Calculated properties

compound  space group  functional  remark  enthalpy of mixing ΔH_mix from the Pnma end members ZnHfO3 and ZnSnO3 [meV atom⁻¹]
HfO12Sn3Zn4  P-1, triclinic  HSE06  doubtful: it includes the strain energy of another functional's geometry  -0.674
Zn2HfSnO6  P21/c  WC  doubtful: it includes the strain energy of another functional's geometry  0.393